[r2SCAN+rVV10] 1,3-dimethylimidazol-2-ylidene adsorbed on amorphous HfO2 with 6.7 OH per nm², coverage 0.84 per nm², intact (remark: one small patch, and a learned potential made the glass): shortest C(adsorbate)-Hf(surface) bond length = 2.48 Å